Computed values

Calculations on rhodium-site nickel in intermetallic Hf₂RhAl₃ [R3̄m] (site fraction 1/4) with WC (remark: doubtful: it includes the strain energy of another functional's geometry) yield a substitutional energy of 0.81 eV.
Calculations on Pb substituting for La in MgLa2GeO6 [R-3] (1 in 6) with PBEsol+D3 (remark: doubtful: it includes the strain energy of another functional's geometry) yield a substitutional energy of 7.25 eV.
Calculations on silver-site gold (14-fold site) in intermetallic LaAg₈Cu₄ [C2/m] (site fraction 1/16) with rMS-RPBEl (remark: doubtful: it includes the strain energy of another functional's geometry) yield a substitutional energy of -0.41 eV.
With r2SCAN, we obtain for Ga substituting for Ge in Hf3Ti2Ge3 [P63/mcm] (1 in 12) a substitutional energy of 0.53 eV.
Calculations on ruthenium-site copper (4-fold site) in intermetallic Y₃Ru₃Ga₈ [C2/m] (site fraction 1/6) with PET-OMat-S (machine-learned potential) yield a substitutional energy of 0.19 eV.
Calculations on beryllium-site magnesium in CsBeCuS₂ (cesium beryllium copper sulfide) [Cmme] (site fraction 1/8) with HSE06 (remark: doubtful: it includes the strain energy of another functional's geometry) yield a substitutional energy of -0.75 eV.
With r2SCAN, we obtain for Se substituting for S (site 3 of 3) in Cd3S2Te [Fdd2] (1 in 8) a substitutional energy of 0.10 eV.
With HSE06, we obtain for carbon-site gallium in CN [Pnnm] (site fraction 1/32) a substitutional energy of 4.88 eV.
Calculations on C substituting for B (9-fold site) in V2MoB4 [Immm] (1 in 20) with SG4 (remark: doubtful: it includes the strain energy of another functional's geometry) yield a substitutional energy of 1.72 eV.
With PET-OMat-S (machine-learned potential), we obtain for gallium-site lead (site 2 of 2) in Ga₂Al₃BAs₆ [Pm] (site fraction 1/4) a substitutional energy of 1.60 eV.
Calculations on sodium-site platinum in NaAg₂BiBr₆ (sodium silver bismuth bromide) [R3] (site fraction 1/4) with r2SCAN+D3(BJ)-ATM (remark: doubtful) yield a substitutional energy of 5.13 eV.
With r2SCAN+rVV10, we obtain for Cd substituting for Al (next to 6 Al, 4 Ni and 4 Ru) in RuRhNiAl3 [P4mm] (1 in 12) a substitutional energy of 2.39 eV.
Calculations on sulfur-site bromine (site 2 of 6) in Hg₂Zn₅S₆Te [R3m] (site fraction 1/18) with SevenNet-0 (machine-learned potential) yield a substitutional energy of -0.39 eV.
Calculations on barium-site yttrium in BaCuSi (barium copper silicide) [P2₁3] (site fraction 1/8) with HSE06 yield a substitutional energy of -0.32 eV.
With r2SCAN+SOC, we obtain for iridium-site lithium in iridium(IV) oxide (IrO₂) [P4₂/mnm] (site fraction 1/8) (remark: doubtful: it includes the strain energy of another functional's geometry) a substitutional energy of -1.04 eV.
With PBEsol, we obtain for Cl substituting for N (site 5 of 7) in Hf3Zr3NbN7 [Cm] (1 in 21) (remark: doubtful: two programs disagree under PBEsol) a substitutional energy of 4.62 eV.
Calculations on Er substituting for Ir in fcc Ir [Fm-3m] (1 in 27) with PET-OMat-S (machine-learned potential) yield a substitutional energy of -0.62 eV.
With r2SCAN+rVV10, we obtain for rhodium-site iron in intermetallic RhAuSn₂ [P3̄m1] (site fraction 1/9) a substitutional energy of 1.47 eV.
With r2SCAN, we obtain for gallium-site zinc (next to 4 Sb) in Ga₇P₂As₂Sb₃ [P1] (site fraction 1/14) a substitutional energy of 0.43 eV.
Calculations on hafnium-site titanium in hafnium trisulphide (HfS₃) [P2₁/m] (site fraction 1/8) with PET-OMat-S+D3(BJ) (machine-learned potential) yield a substitutional energy of 1.07 eV.
With HSE06, we obtain for tungsten-site germanium in intermetallic WAl₁₂ [Im3̄] (site fraction 1/4) a substitutional energy of 2.60 eV.
Calculations on aluminum-site lead (site 4 of 6) in ordered Ga₀.₂₅Al₀.₇₅As [R3m] (site fraction 1/18) with PBEsol yield a substitutional energy of 1.99 eV.
With r2SCAN, we obtain for P substituting for B in W2B [I4/mcm] (1 in 8) a substitutional energy of 0.89 eV.
Calculations on lithium-site magnesium in LiTiIrSi (lithium titanium iridium silicide) [F4̄3m] (site fraction 1/16) with r2SCAN yield a substitutional energy of 1.95 eV.